Simulation summary

Task: estimate the r²SCAN+rVV10 result for CsSbS₆ (space group P2₁/c).
Answer: NN S–S separation 2.05 Å, shortest Sb–S bond length 2.40 Å and shortest Cs–S bond length 3.56 Å

Task: estimate the r²SCAN result for Hf3PtCu2Zn3 (space group P-62m).
Answer: shortest Cu–Zn bond length 2.52 Å, shortest Pt–Zn bond length 2.58 Å and shortest Hf–Cu bond length 2.75 Å

Q: What does r²SCAN give for AuYBa (space group P4/nmm)?
A: The shortest Y–Au bond length is 2.93 Å and the shortest Ba–Au bond length is 3.32 Å.

Task: estimate the r²SCAN result for GaRh₃Hf₂ (space group P3̄m1).
Answer: shortest Rh–Ga bond length 2.66 Å and shortest Hf–Rh bond length 2.67 Å

Q: What does r²SCAN give for ZnPd₂Sr (space group R3̄m)?
A: The shortest Pd–Zn bond length is 2.59 Å and the shortest Sr–Pd bond length is 3.08 Å.

Q: What does r²SCAN give for Ca2Rh5GaGe2 (space group P4/mbm)?
A: The shortest Rh–Ge bond length is 2.45 Å, the shortest Rh–Ga bond length is 2.68 Å and the shortest Ca–Ge bond length is 2.81 Å.

Q: What does r²SCAN give for Sc12Ni5In (space group Immm)?
A: The NN Ni–Ni separation is 2.33 Å, the shortest Sc–Ni bond length is 2.48 Å and the shortest Sc–In bond length is 3.09 Å.

Task: estimate the r²SCAN result for ZnAuNi (space group Cm).
Answer: shortest Ni–Zn bond length 2.56 Å, NN Ni–Ni separation 2.58 Å, shortest Au–Zn bond length 2.59 Å and shortest Ni–Au bond length 2.62 Å

Q: What does r²SCAN give for GaZn₁₁Y (space group C2/m)?
A: The NN Zn–Zn separation is 2.52 Å, the shortest Zn–Ga bond length is 2.58 Å and the shortest Y–Zn bond length is 3.11 Å.

Q: What does r²SCAN give for KDy(SeO4)2 (space group P-3)?
A: The shortest Se–O bond length is 1.61 Å, the shortest Dy–O bond length is 2.23 Å and the shortest K–O bond length is 3.06 Å.

Task: estimate the r²SCAN result for GaNi₂Se₂S (space group Cc).
Answer: shortest Ni–S bond length 2.20 Å, shortest Ga–S bond length 2.29 Å, shortest Ni–Se bond length 2.37 Å and shortest Ga–Se bond length 2.40 Å

Q: What does r²SCAN+rVV10 give for C₈H₁₁BO₄ (space group P1̄)?
A: The shortest H–O bond length is 0.97 Å, the shortest C–H bond length is 1.08 Å, the shortest C–O bond length is 1.35 Å, the shortest B–O bond length is 1.36 Å and the NN C–C separation is 1.39 Å.

Q: What does r²SCAN+rVV10 give for Ac₂NSBr (space group C2/m)?
A: The shortest Ac–N bond length is 2.46 Å, the shortest Ac–S bond length is 2.97 Å and the shortest Ac–Br bond length is 3.27 Å.

Q: What does r²SCAN give for ZnRhCa₂ (space group P2₁/m)?
A: The shortest Rh–Zn bond length is 2.48 Å and the shortest Ca–Zn bond length is 3.02 Å.

Q: What does r²SCAN give for LaAu3In4 (space group P4/mmm)?
A: The NN Au–Au separation is 2.67 Å, the shortest Au–In bond length is 2.79 Å and the shortest La–Au bond length is 3.47 Å.

Q: What does r²SCAN give for Cu3N (space group Pm-3m)?
A: The shortest Cu–N bond length is 1.89 Å.

Q: What does r²SCAN+rVV10 give for NpAgBaSe₃ (space group Cmcm)?
A: The shortest Ag–Se bond length is 2.63 Å, the shortest Np–Se bond length is 2.95 Å and the shortest Ba–Se bond length is 3.22 Å.

Q: What does r²SCAN+rVV10 give for ZnRbCl₃ (space group Cmc2₁)?
A: The shortest Zn–Cl bond length is 2.22 Å and the shortest Rb–Cl bond length is 3.39 Å.

Q: What does r²SCAN give for Ir₃MgSc₄ (space group R3̄m)?
A: The shortest Sc–Ir bond length is 2.74 Å and the shortest Sc–Mg bond length is 2.86 Å.

Task: estimate the r²SCAN+rVV10 result for SnCa₄Te₅ (space group I4/mmm).
Answer: shortest Ca–Te bond length 3.17 Å and shortest Sn–Te bond length 3.17 Å

Task: estimate the r²SCAN+rVV10 result for C₁₀H₁₁BrN₃O₃Re (space group P1̄).
Answer: shortest N–H bond length 1.02 Å, shortest C–H bond length 1.08 Å, shortest C–O bond length 1.16 Å, shortest C–N bond length 1.28 Å, shortest Re–C bond length 1.89 Å and shortest H–Br bond length 2.35 Å

Q: What does r²SCAN give for TaNi4Al5 (space group P4/mmm)?
A: The shortest Ni–Al bond length is 2.47 Å and the NN Ta–Ta separation is 2.86 Å.

Task: estimate the r²SCAN result for GaZn₃Cu₄Ca₂ (space group P4̄m2).
Answer: shortest Cu–Zn bond length 2.42 Å, shortest Cu–Ga bond length 2.47 Å and shortest Ca–Cu bond length 3.17 Å

Task: estimate the r²SCAN result for RhFe₂ (space group Cmmm).
Answer: NN Fe–Fe separation 2.50 Å and shortest Fe–Rh bond length 2.56 Å

Q: What does r²SCAN give for In₈Pd₆Mg (space group R3̄)?
A: The shortest Pd–In bond length is 2.74 Å and the shortest Mg–Pd bond length is 2.75 Å.

Task: estimate the r²SCAN result for Sc6Ga3Al (space group P21/m).
Answer: shortest Sc–Ga bond length 2.76 Å, shortest Sc–Al bond length 2.82 Å and NN Sc–Sc separation 2.97 Å

Q: What does r²SCAN+rVV10 give for PmPrTl₂Se₄ (space group P2/m)?
A: The shortest Pm–Se bond length is 2.95 Å, the shortest Pr–Se bond length is 2.98 Å and the shortest Tl–Se bond length is 3.29 Å.

Task: estimate the r²SCAN+rVV10 result for RbK2Au3Sb2 (space group R-3m).
Answer: shortest Au–Sb bond length 2.68 Å, NN K–K separation 3.43 Å and shortest Rb–Sb bond length 3.93 Å

Q: What does r²SCAN give for Zn₆LaBa₂ (space group P6/mmm)?
A: The NN Zn–Zn separation is 2.62 Å, the shortest La–Zn bond length is 3.35 Å and the shortest Ba–Zn bond length is 3.43 Å.

Task: estimate the r²SCAN result for Pd₂Mg₃Y₂ (space group C2/m).
Answer: shortest Mg–Pd bond length 2.70 Å and shortest Y–Pd bond length 2.93 Å

Task: estimate the r²SCAN+rVV10 result for Pt₂La₂Te (space group P4/mbm).
Answer: NN Pt–Pt separation 2.76 Å, shortest La–Pt bond length 2.99 Å and shortest Pt–Te bond length 3.17 Å

Task: estimate the r²SCAN result for Ni₃Fe₁₃ (space group Amm2).
Answer: shortest Fe–Ni bond length 2.44 Å